First-principles data

LAK on r²SCAN geometries gives an O atom (bonded to 1 In and 3 Ga; 2.81 Å from the defect) at an O vacancy holding one H (charge +1; as H on metal; the missing O was bonded to 1 In and 2 Ga; nearest metals Ga at 2.0 Å, In at 2.1 Å, Ga at 3.0 Å, Ga at 3.1 Å and Ga at 3.6 Å) in amorphous indium gallium oxide with an atomic In:Ga ratio of 1:5 (remark: such values missed their lab check; a learned potential made the glass) a ¹⁷O QCC (C_Q) of 2.69 MHz. HSE06 on r²SCAN geometries gives an O atom (bonded to 2 In and 2 Zn; 3.43 Å from the defect) at an O vacancy holding one H (charge -1; as H on metal; the missing O was bonded to 2 In and 2 Zn; nearest metals Zn at 1.7 Å, Zn at 2.0 Å, In at 2.3 Å, In at 2.4 Å and Ga at 3.5 Å) in amorphous multicomponent oxide with In, Ga and Zn cations in a mole ratio of 5:1:3 (remark: such values missed their lab check; a learned potential made the glass; it may ionize in a larger cell; metals trap two of the electrons, and in HSE06 such forms are almost never as stable as charge +1) a ¹⁷O QCC (C_Q) of 1.51 MHz. DFT (r2SCAN) gives an O atom (bonded to 4 In; 3.45 Å from the defect) at interstitial H (charge -1; as a hydroxyl; nearest metals Zn at 2.5 Å, In at 2.6 Å, In at 2.6 Å, Zn at 2.7 Å and In at 2.9 Å) in amorphous In-Zn oxide (In:Zn = 2:1) (remark: such values missed their lab check; a learned potential made the glass; it may ionize in a larger cell; metals trap two of the electrons, and in HSE06 such forms are almost never as stable as charge +1; includes a lasting rearrangement of the glass; the sign means little, as η is near 1) a ¹⁷O QCC (C_Q) of -1.45 MHz and an asymmetry ηQ of the quadrupole coupling tensor of 0.92. LAK on r²SCAN geometries gives an O atom (bonded to 1 In and 2 Ga; 3.91 Å from the defect) at interstitial H (charge -1; as a hydroxyl; nearest metals In at 2.6 Å, Ga at 2.8 Å, In at 2.9 Å, Ga at 3.0 Å and In at 3.1 Å) in amorphous multicomponent oxide with In, Ga and Zn cations in a mole ratio of 2:3:1 (remark: such values missed their lab check; a learned potential made the glass; metals trap two of the electrons, and in HSE06 such forms are almost never as stable as charge +1; includes a lasting rearrangement of the glass) a ¹⁷O QCC (C_Q) of 3.86 MHz. DFT (r2SCAN) predicts that an O atom (bonded to 2 In and 2 Ga; 3.69 Å from the defect) at an O vacancy (charge +2; the missing O was bonded to 1 In and 2 Ga; nearest metals Ga at 2.1 Å, In at 2.1 Å, Ga at 2.2 Å, Ga at 2.6 Å and Ga at 3.4 Å) in amorphous indium gallium oxide with an atomic In:Ga ratio of 1:2 (remark: such values missed their lab check; a learned potential made the glass; the sign means little, as η is near 1) has a ¹⁷O QCC (C_Q) of -1.54 MHz and an asymmetry ηQ of the quadrupole coupling tensor of 0.95. LAK on r²SCAN geometries gives an O atom (bonded to 1 In and 2 Ga at 1.85 to 2.21 Å) in amorphous In-Ga-Zn oxide (In:Ga:Zn = 1:4:1) (defect-free, quenched sample 7) (remark: such values missed their lab check; a learned potential made the glass) a ¹⁷O QCC (C_Q) of 5.00 MHz. LAK on r²SCAN geometries predicts that an O atom (bonded to 3 In at 2.12 to 2.20 Å) in amorphous multicomponent oxide with In, Ga and Zn cations in a mole ratio of 4:1:1 (defect-free quenched configuration #5) (remark: such values missed their lab check; a learned potential made the glass) has a ¹⁷O QCC (C_Q) of 2.91 MHz. LAK on r²SCAN geometries gives an O atom (bonded to 2 In and 3 Zn at 1.96 to 2.46 Å) in amorphous indium zinc oxide with an atomic In:Zn ratio of 1:2 (defect-free quenched configuration #7) (remark: such values missed their lab check; a learned potential made the glass) a ¹⁷O QCC (C_Q) of -2.06 MHz. LAK on r²SCAN geometries gives an O atom (bonded to 1 In, 2 Ga and 1 Zn; 2.99 Å from the defect) at an O vacancy holding two H (charge 0; as two H on metals; the missing O was bonded to 3 In and 1 Zn; nearest metals Zn at 2.3 Å, In at 2.3 Å, In at 2.4 Å, In at 2.5 Å and In at 3.0 Å) in amorphous multicomponent oxide with In, Ga and Zn cations in a mole ratio of 1:3:6 (remark: such values missed their lab check; a learned potential made the glass) a ¹⁷O QCC (C_Q) of -1.95 MHz. LAK on r²SCAN geometries gives an O atom (bonded to 3 Ga; 3.20 Å from the defect) at interstitial H (charge -1; as H on metal; nearest metals Ga at 1.5 Å, Ga at 2.5 Å, Ga at 2.8 Å, Ga at 3.0 Å and Ga at 3.2 Å) in Ga2O3 in the amorphous phase (remark: such values missed their lab check; a learned potential made the glass; usually not the lowest form at this charge; includes a lasting rearrangement of the glass) a ¹⁷O QCC (C_Q) of 4.99 MHz. LAK on r²SCAN geometries predicts that an O atom (bonded to 1 Ga and 2 Zn; 3.00 Å from the defect) at interstitial H (charge -1; as a hydroxyl; nearest metals Ga at 2.5 Å, Zn at 2.5 Å, Zn at 2.5 Å, Ga at 3.0 Å and Ga at 3.0 Å) in amorphous gallium zinc oxide with an atomic Ga:Zn ratio of 2:1 (remark: such values missed their lab check; a learned potential made the glass; metals trap two of the electrons; includes a lasting rearrangement of the glass) has a ¹⁷O QCC (C_Q) of -4.17 MHz. LAK on r²SCAN geometries gives an O atom (bonded to 3 Ga; 2.89 Å from the defect) at interstitial H (charge -1; as H on metal; nearest metals Ga at 1.6 Å, Ga at 2.1 Å, Ga at 2.5 Å, Ga at 3.0 Å and Ga at 3.7 Å) in amorphous gallium zinc oxide with an atomic Ga:Zn ratio of 5:1 (remark: such values missed their lab check; a learned potential made the glass; usually not the lowest form at this charge; includes a lasting rearrangement of the glass) a ¹⁷O QCC (C_Q) of 3.97 MHz. LAK on r²SCAN geometries predicts that an O atom (bonded to 3 In and 1 Zn; 2.71 Å from the defect) at an O vacancy (charge +2; the missing O was bonded to 2 In and 2 Zn; nearest metals Zn at 1.8 Å, In at 2.6 Å, Zn at 2.6 Å, In at 2.7 Å and In at 3.4 Å) in amorphous multicomponent oxide with In, Ga and Zn cations in a mole ratio of 2:1:3 (remark: such values missed their lab check; a learned potential made the glass; includes a lasting rearrangement of the glass) has a ¹⁷O QCC (C_Q) of 1.62 MHz. r²SCAN with semicore states gives an O atom (bonded to 1 In, 1 Ga and 2 Zn at 1.88 to 2.25 Å) in amorphous multicomponent oxide with In, Ga and Zn cations in a mole ratio of 2:1:2 (defect-free quenched configuration #6) (remark: such values missed their lab check; a learned potential made the glass) a ¹⁷O QCC (C_Q) of 3.24 MHz. HSE06 on r²SCAN geometries predicts that an O atom (neighbours Zn at 1.95 Å (which has 4 O), Zn at 1.97 Å (4 O), Zn at 2.01 Å (4 O), Ga at 2.05 Å (3 O); 2.4 Å from the defect) at an O vacancy holding one H (charge -1; as H on metal; the missing O was bonded to 2 Ga and 1 Zn; nearest metals Ga at 1.4 Å, Ga at 1.6 Å, Zn at 1.7 Å, Zn at 3.2 Å and Zn at 3.3 Å) in amorphous gallium zinc oxide with an atomic Ga:Zn ratio of 1:5 (remark: such values missed their lab check; a learned potential made the glass; it may ionize in a larger cell; metals trap two of the electrons, and in HSE06 such forms are almost never as stable as charge +1) has a ¹⁷O QCC (C_Q) of -2.57 MHz and an asymmetry ηQ of the quadrupole coupling tensor of 0.33. DFT (r2SCAN) gives an O atom (bonded to 4 In; 2.62 Å from the defect) at interstitial H (charge -1; as a hydroxyl; nearest metals In at 2.5 Å, In at 2.7 Å, In at 2.7 Å, In at 2.7 Å and In at 2.8 Å) in amorphous indium gallium oxide with an atomic In:Ga ratio of 2:1 (remark: such values missed their lab check; a learned potential made the glass; metals trap two of the electrons, and in HSE06 such forms are almost never as stable as charge +1; includes a lasting rearrangement of the glass) a ¹⁷O QCC (C_Q) of 1.75 MHz and an asymmetry ηQ of the quadrupole coupling tensor of 0.73. DFT (r2SCAN) gives an O atom (bonded to 4 In; 3.94 Å from the defect) at interstitial H (charge -1; as H on metal; nearest metals Zn at 1.6 Å, In at 1.9 Å, In at 2.3 Å, Zn at 3.0 Å and Zn at 3.5 Å) in amorphous multicomponent oxide with In, Ga and Zn cations in a mole ratio of 3:1:1 (remark: such values missed their lab check; a learned potential made the glass; usually not the lowest form at this charge) a ¹⁷O QCC (C_Q) of -1.46 MHz and an asymmetry ηQ of the quadrupole coupling tensor of 0.20. LAK on r²SCAN geometries predicts that an O atom (bonded to 2 Ga and 1 Zn at 1.83 to 1.97 Å) in amorphous gallium zinc oxide with an atomic Ga:Zn ratio of 1:1 (defect-free quenched configuration #7) (remark: such values missed their lab check; a learned potential made the glass) has a ¹⁷O QCC (C_Q) of 5.45 MHz. HSE06 on r²SCAN geometries gives an O atom (bonded to 2 In and 1 Ga; 3.60 Å from the defect) at an O vacancy (charge +2; the missing O was bonded to 3 In and 1 Ga; nearest metals In at 2.1 Å, In at 2.2 Å, In at 2.6 Å, Ga at 2.6 Å and In at 3.6 Å) in amorphous In-Ga oxide (In:Ga = 3:1) (remark: such values missed their lab check; a learned potential made the glass) a ¹⁷O QCC (C_Q) of 4.01 MHz. DFT (r2SCAN) gives an O atom (bonded to 1 In and 2 Ga; 3.82 Å from the defect) at an O vacancy (charge +2; the missing O was bonded to 1 In and 2 Ga; nearest metals Ga at 1.8 Å, In at 1.9 Å, Ga at 2.9 Å, Ga at 3.2 Å and In at 3.7 Å) in amorphous indium gallium oxide with an atomic In:Ga ratio of 1:1 (remark: such values missed their lab check; a learned potential made the glass) a ¹⁷O QCC (C_Q) of 5.11 MHz and an asymmetry ηQ of the quadrupole coupling tensor of 0.15. r²SCAN with semicore states gives an O atom (bonded to 3 In at 2.09 to 2.15 Å) in amorphous In-Zn oxide (In:Zn = 5:1) (defect-free, quenched sample 4) (remark: such values missed their lab check; a learned potential made the glass) a ¹⁷O QCC (C_Q) of 5.35 MHz. HSE06 on r²SCAN geometries predicts that an O atom (bonded to 2 In, 1 Ga and 1 Zn; 3.12 Å from the defect) at interstitial H (charge -1; as H on metal; nearest metals Zn at 1.8 Å, In at 2.0 Å, Zn at 2.0 Å, Ga at 3.1 Å and Zn at 3.6 Å) in amorphous In-Ga-Zn oxide (In:Ga:Zn = 1:3:2) (remark: such values missed their lab check; a learned potential made the glass; usually not the lowest form at this charge; includes a lasting rearrangement of the glass) has a ¹⁷O QCC (C_Q) of 2.61 MHz. DFT (r2SCAN) predicts that an O atom (neighbours Ga at 1.85 Å (which has 4 O), In at 2.19 Å (6 O), In at 2.22 Å (4 O); 3.24 Å from the defect) at an O vacancy (charge 0; the missing O was bonded to 3 In and 1 Zn; nearest metals In at 1.9 Å, Zn at 1.9 Å, In at 2.1 Å, In at 3.2 Å and Zn at 3.5 Å) in amorphous In-Ga-Zn oxide (In:Ga:Zn = 3:2:1) (remark: such values missed their lab check; a learned potential made the glass; it may ionize in a larger cell) has a ¹⁷O QCC (C_Q) of 4.86 MHz and an asymmetry ηQ of the quadrupole coupling tensor of 0.64. HSE06 on r²SCAN geometries predicts that an O atom (bonded to 1 In, 1 Ga and 2 Zn; 2.54 Å from the defect) at an O vacancy holding one H (charge -1; as H on metal; the missing O was bonded to 1 In, 1 Ga and 1 Zn; nearest metals Ga at 1.8 Å, Zn at 2.1 Å, In at 2.6 Å, Zn at 3.0 Å and Ga at 3.2 Å) in amorphous multicomponent oxide with In, Ga and Zn cations in a mole ratio of 1:2:1 (remark: such values missed their lab check; a learned potential made the glass; it may ionize in a larger cell; metals trap two of the electrons, and in HSE06 such forms are almost never as stable as charge +1; the sign means little, as η is near 1) has a ¹⁷O QCC (C_Q) of -3.57 MHz. HSE06 on r²SCAN geometries gives an O atom (bonded to 2 In, 1 Ga and 1 Zn; 2.85 Å from the defect) at interstitial H (charge -1; as H on metal; nearest metals Ga at 1.5 Å, Ga at 2.7 Å, Ga at 2.8 Å, Ga at 3.2 Å and Zn at 3.3 Å) in amorphous InGaZnO4 of low density (5.53 g/cm³) (remark: such values missed their lab check; a learned potential made the glass; usually not the lowest form at this charge; includes a lasting rearrangement of the glass) a ¹⁷O QCC (C_Q) of -2.15 MHz. HSE06 on r²SCAN geometries predicts that an O atom (bonded to 4 Zn; 3.86 Å from the defect) at interstitial H (charge -1; as a hydroxyl; nearest metals Ga at 2.4 Å, Ga at 2.6 Å, Zn at 2.6 Å, Zn at 2.8 Å and Zn at 3.0 Å) in amorphous gallium zinc oxide with an atomic Ga:Zn ratio of 1:2 (remark: such values missed their lab check; a learned potential made the glass; metals trap two of the electrons, and in HSE06 such forms are almost never as stable as charge +1) has a ¹⁷O QCC (C_Q) of 1.35 MHz. DFT (r2SCAN) gives an O atom (bonded to 1 In and 3 Zn; 3.47 Å from the defect) at two interstitial H from a split H2 (charge 0; as one H on metal and a hydroxyl; the metals nearest to either H are Zn at 1.7 Å, Zn at 1.7 Å, Zn at 2.3 Å, Zn at 2.4 Å and Zn at 2.6 Å) in amorphous indium zinc oxide with an atomic In:Zn ratio of 1:5 (remark: such values missed their lab check; a learned potential made the glass) a ¹⁷O QCC (C_Q) of -2.73 MHz and an asymmetry ηQ of the quadrupole coupling tensor of 0.12. r²SCAN with semicore states gives an O atom (bonded to 1 In and 3 Zn at 1.96 to 2.18 Å) in amorphous multicomponent oxide with In, Ga and Zn cations in a mole ratio of 1:1:4 (defect-free quenched configuration #5) (remark: such values missed their lab check; a learned potential made the glass) a ¹⁷O QCC (C_Q) of -1.38 MHz. HSE06 on r²SCAN geometries gives an O atom (bonded to 2 Ga and 1 Zn; 2.51 Å from the defect) at an O vacancy with one H 2.4 Å away (charge -1; as H on metal; the missing O was bonded to 1 In, 1 Ga and 2 Zn; the metals nearest to the vacant site are Zn at 1.5 Å, Zn at 1.6 Å, In at 2.0 Å, Ga at 3.0 Å and Ga at 3.6 Å) in amorphous multicomponent oxide with In, Ga and Zn cations in a mole ratio of 1:1:2 (remark: such values missed their lab check; a learned potential made the glass; it may ionize in a larger cell; metals trap two of the electrons, and in HSE06 such forms are almost never as stable as charge +1; includes a lasting rearrangement of the glass) a ¹⁷O QCC (C_Q) of 5.69 MHz. LAK on r²SCAN geometries predicts that an O atom (bonded to 1 In and 3 Zn at 1.96 to 2.14 Å) in amorphous indium zinc oxide with an atomic In:Zn ratio of 1:1 (defect-free quenched configuration #5) (remark: such values missed their lab check; a learned potential made the glass) has a ¹⁷O QCC (C_Q) of -1.77 MHz.